Calculated properties

Formula  Space group  Theory  Remark  Mean Fermi velocity [10⁵ m/s]
In2AgZn intermetallic  No. 99  vdW-DF2  doubtful  8.322